Calculated properties

With r2SCAN+D3(BJ), we obtain for the (001) surface of CdSnO3 (Pnma) (5.6 Å film) an ionization potential of 6.49 eV.

With HSE06@PBE, we obtain for the (001) surface plane of rock-salt PbSe (film 15.3 angstroms in thickness) an ionization potential of 4.63 eV.

With r2SCAN, we obtain for the (010) surface plane of orthorhombic RbCuBr3 (Pbcn) (film 18.3 angstroms in thickness) (remark: not the ground state) an ionization potential of 5.35 eV.

With PBEsol, we obtain for the (11-20) surface plane of trigonal BaCa2S3 (P-3m1) (film 4.1 angstroms in thickness) an ionization potential of 4.68 eV.

Calculations on the (11-20) surface plane of rhombohedral ZnSnCTe (R3m) (film 7.6 angstroms in thickness) with PBEsol yield an ionization potential of 4.84 eV.

Calculations on the (100) surface plane of tetragonal ordered PbS0.5Se0.5 (P4/nmm) (film 6.4 angstroms in thickness) with r2SCAN yield an ionization potential of 4.69 eV.

Calculations on the (0001) surface plane of hexagonal diamond Sn (P6_3/mmc) (7.6 Å film with H-terminated surfaces) with LDA yield an ionization potential of 4.68 eV.

With HSE06, we obtain for the (11-20) surface of Mg2SSe (R3m) (10.3 Å film) an ionization potential of 6.80 eV.

With PBEsol, we obtain for the (10-10) surface plane of trigonal Sn3STe2 (P-3m1) (film 15.0 angstroms in thickness) an ionization potential of 4.28 eV.

With HSEsol, we obtain for a 2D sheet of trigonal MgAl2H8 (P-3m1) (2L) an ionization potential of 8.57 eV.

With PBEsol, we obtain for the (100) surface plane of orthorhombic Si2CGe (Pmn2_1) (film 8.4 angstroms in thickness) an ionization potential of 4.78 eV.

Calculations on a 2D sheet of monoclinic H4CdZnO4 (P2/m) (1-layer) with LDA yield an ionization potential of 4.29 eV.

Calculations on the (100) surface of SnGeO4 (Cmmm) (9.8 Å film) with LDA yield an ionization potential of 8.17 eV.

With PBE, we obtain for a sheet of WMoS2Te2 (remark: doubtful) an ionization potential of 5.75 eV.

With PBEsol, we obtain for the (100) surface of GeSiN2O (P21) (4.8 Å film) an ionization potential of 6.94 eV.

Calculations on the (001) surface of diamond-cubic Ge (Fd-3m) (10.1 Å film, hydrogen-capped) with rSCAN yield an ionization potential of 4.97 eV.

Calculations on the (010) surface plane of monoclinic Li2AgBr3 (C2/m) (film 18.0 angstroms in thickness) with PBE0@PBE yield an ionization potential of 7.19 eV.

Calculations on the (010) surface plane of monoclinic BiSbSe3 (Cc) (film 7.5 angstroms in thickness) with PBEsol yield an ionization potential of 5.13 eV.

Calculations on a 2D sheet of hexagonal InS (P6_3/mmc) (1-layer) with PBE0@PBE yield an ionization potential of 7.29 eV.

Calculations on the (110) surface plane of tetragonal ordered Hf0.5Zr0.5O2 (I4_1/a) (film 3.6 angstroms in thickness) with PBEsol yield an ionization potential of 6.14 eV.

Calculations on the (11-20) surface of GaAlSb2 (R3m) (4.4 Å film) with r2SCAN yield an ionization potential of 5.20 eV.

Calculations on the (0001) surface plane of beta-Ge3N4 (film 7.7 angstroms in thickness) with PW91 yield an ionization potential of 5.82 eV.

Calculations on a 2D sheet of SnO with PBE yield an ionization potential of 5.35 eV.

With PBEsol, we obtain for a neutral O vacancy (V_O) (site 3 of 3) in a sheet of HfZrO3Te (24-atom supercell) (remark: doubtful) an ionization potential of 4.52 eV.